First-principles data

OH-terminated α-cristobalite SiO2(101) with 4.9 single Si-OH groups per nm², band of the antisymmetric C-H stretch of CH3 bonded to N (the lower in wavenumber of 2 such; 3 modes per cell) at the reacting site after the step O-Hf(C5H5)(NMe2)2* → O-HfH(C5H5)(NMe2)* + MeN=CH2 (earlier: HfCp(NMe2)3 binds at O-H and loses NMe2 as HNMe2), 1.6 nm² cell | r2SCAN+rVV10 (remark: not checked against measurements; the product may have lower forms) | IR intensity per cell with the field normal to the surface 4.2 km/mol